•Si≡Si3 defect near the HfO₂/Si(001) interface, 0.6 Å into the Si from interface 1, the upper (001) face of Si against HfO2, total charge 0, reaction: Si-H + H2O → Si-OH + H2
functional: RPBE
remark: one path at one site in one model; not checked against measurements
IS energy vs. isolated neutral passivated site + H₂O(g): 0.75 eV
TS energy vs. isolated neutral passivated site + H₂O(g): 2.34 eV
final-state energy minus the summed energies of the separate neutral passivated site and gas-phase H₂O molecule: 0.82 eV